Simulation summary

formula, symmetry, functional, result
Fe3NiB2, Fmm2, vdW-DF, net magnetic moment μ 1.1 Bohr magnetons per atom
LaSi2Ge3, Imm2, DFT-PBEsol, formation energy -0.3 eV per atom
Cs2BaH4, I4/mmm, DFT-PBEsol, incompressibility 13 GPa
SnGe3Si6, I-4m2, DFT-PBEsol, Debye temperature Θ_D from the average sound velocity 437.1 K